Computed values

* D024 TiPt3 (P63/mmc), (0001) surface, 11.2 Å film: vdW-DF3-opt1 (remark: doubtful: it includes the strain energy of another functional's geometry) surface energy γ 2.18 J m-2
* Sc4O5 (I4/m), (001) surface, 6.5 Å film: HSE (remark: doubtful: it includes the strain energy of another functional's geometry) surface energy γ 0.93 J m-2
* SrSnS2 (Cm), (010) surface, 8.8 Å film: LDA (remark: doubtful: it includes the strain energy of another functional's geometry) surface energy γ 0.39 J m-2
* (100)-oriented tetragonal PtAg3 surface (I4/mmm), d_slab = 6.1 Å: EAM (force field) surface energy γ 1.24 J m-2